At the GGA-PBEsol level, the band of the Si-O stretch of OH bonded to Si (mixed with the motion of the slab's own bonds; the higher in wavenumber of 2 such; 2 modes per cell) at the reacting site after the step O-Hf(C5H5)(OH)2* + H2O → O-Hf(OH)3* + CpH (earlier: HfCp(NMe2)3 binds at O-H and loses NMe2 as HNMe2, then H2O replaces the grafted group's NMe2 with OH, releasing HNMe2 (twice)) on α-cristobalite SiO2(101) with 4.9 single silanols per nm² (1.6 nm² cell) (remark: such values missed their lab check in r2SCAN+rVV10; the product may have lower forms) shows a harmonic wavenumber (intensity-weighted mean) of 953 cm-1.